When Li2TaPO6 (P4/m) is calculated with PBE, the wavenumber of the lowest-lying optical phonon at the Brillouin zone centre (negative if imaginary) is -526.6 cm-1.
We ran PET-OMat-S (machine-learned potential) on petedunnite (CaZnSi2O6) (+0.75% shear strain between [100] and [010]) and found that its E_strained − E_unstrained is 0.095 meV per atom and its shear component of the stress tensor is 0.332 GPa.
We ran PBE0@PBE on an isolated sheet of BiSbSeTe2 (-3% biaxial strain in its plane) (remark: doubtful) and found that its E_vac − E_CBM is 3.44 eV.
When Mn8Fe4B (Fd-3m) is calculated with PBE, the formation enthalpy is 0.24 eV atom⁻¹.
We ran vdW-DF on Li4NCl (P-6m2) and found that its theoretical lowest direct bandgap is 1.255 eV.
When ZrWN2 (P-6m2) is calculated with SevenNet-0 (machine-learned potential), the atomic volume is 10.5 Å3/atom.
When LaSc2SbO6 (R32) is calculated with MACE-MPA-0 (machine-learned potential), the formation enthalpy is -2.99 eV atom⁻¹.
When PdFeCo (I4mm) (on the lattice of MnFeCo) is calculated with PBE, the mean nearest-neighbour distance is 2.407 Å and the mean bond length between the Pd site and its 12 nearest neighbours is 2.520 Å.
We ran CHGNet 0.3.0 (machine-learned potential) on alpha-Ge3N4 (+1.5% biaxial strain in the (11-20) plane) and found that its E_strained − E_unstrained is 3.231 meV per atom and its mean biaxial stress (tension positive) is 2.661 GPa.
When Fe6CuZn5B3 (Cmcm) is calculated with PBE, the max. atomic spin moment ms is 1.990 μB.
When zinc blende ZnS (F-43m) is calculated with PBE (remark: doubtful: it includes the strain energy of another functional's geometry), the ΔE relative to P63mc (form 1) is -1.02 meV per atom.
When Ru6MoSi6 (P6/mmm) is calculated with PET-OMat-S (machine-learned potential) (remark: without LO-TO splitting), the highest Γ-point phonon frequency is 495 cm-1.